Crystal, Symmetry, System, Theory, "Electron mass by G0W0, in the lightest direction [mₑ]", "Electron mass by G0W0, in the heaviest direction [mₑ]", Assured density-of-states mass of the electrons by G0W0 [mₑ], Complexity factor of the electrons by G0W0, Assured complexity factor of the electrons by G0W0
Na6LiSc14As7S14, R-3, "start: r²SCAN, carriers: electrons", G0W0@r2SCAN, 0.37, 1.98, 1.71, 6.2, 6.2
trigonal Li5B3C11F2, P3, "start: r²SCAN, carriers: electrons", G0W0@r2SCAN, 0.12, 40.01, 0.78, 12.3, 9.5